BaCa<sub>3</sub>Pt in Pm-3m, #221
functional: r²SCAN
reflectivity (450 nm): 48 %
reflectivity (550 nm): 46 %
reflectivity (633 nm): 53 %
reflectivity (650 nm): 54 %

Nb in Im-3m
functional: r²SCAN
reflectivity (450 nm): 59 %
reflectivity (550 nm): 54 %
reflectivity (633 nm): 54 %
reflectivity (650 nm): 55 %

ZrRuRhGa in F-43m
functional: r²SCAN
reflectivity (450 nm): 41 %
reflectivity (550 nm): 46 %
reflectivity (633 nm): 53 %
reflectivity (650 nm): 53 %

Hf<sub>3</sub>Au in Pm-3n, #223
functional: r²SCAN
reflectivity (450 nm): 61 %
reflectivity (550 nm): 70 %
reflectivity (633 nm): 68 %
reflectivity (650 nm): 66 %

TaNb4Au in P2/m
functional: r²SCAN
reflectivity (450 nm): 56 %
reflectivity (550 nm): 62 %
reflectivity (633 nm): 65 %
reflectivity (650 nm): 65 %

PdCuZn<sub>2</sub> in Pmmn, #59
functional: r²SCAN
reflectivity (450 nm): 49 %
reflectivity (550 nm): 68 %
reflectivity (633 nm): 80 %
reflectivity (650 nm): 81 %

Hf<sub>3</sub>Ru<sub>4</sub>Zn in P4/mmm, #123
functional: r²SCAN
reflectivity (450 nm): 45 %
reflectivity (550 nm): 51 %
reflectivity (633 nm): 49 %
reflectivity (650 nm): 48 %

Sc<sub>6</sub>Ag<sub>5</sub>Au in Cmmm, #65
functional: r²SCAN
reflectivity (450 nm): 37 %
reflectivity (550 nm): 30 %
reflectivity (633 nm): 44 %
reflectivity (650 nm): 48 %

Ti2Mo in C2/m
functional: r²SCAN
reflectivity (450 nm): 53 %
reflectivity (550 nm): 52 %
reflectivity (633 nm): 56 %
reflectivity (650 nm): 57 %

SrPdGa<sub>2</sub>Si in Imm2, #44
functional: r²SCAN
reflectivity (450 nm): 54 %
reflectivity (550 nm): 51 %
reflectivity (633 nm): 50 %
reflectivity (650 nm): 50 %

ordered Ba<sub>0.5</sub>Ca<sub>0.5</sub>Pd in R-3m, #166
functional: r²SCAN
reflectivity (450 nm): 43 %
reflectivity (550 nm): 44 %
reflectivity (633 nm): 50 %
reflectivity (650 nm): 53 %

Ba<sub>2</sub>Ag<sub>4</sub>Ga<sub>3</sub>Ge in P-4m2, #115
functional: r²SCAN
reflectivity (450 nm): 61 %
reflectivity (550 nm): 65 %
reflectivity (633 nm): 67 %
reflectivity (650 nm): 67 %